First-principles data

r2SCAN+D4 predicts that Ge4Te3I2 [P-3m1] has an average volume per atom of 30 Å³/atom. r2SCAN meta-GGA predicts that LiCa4(BO3)3 [Cc] has an average volume per atom of 11 Å³/atom.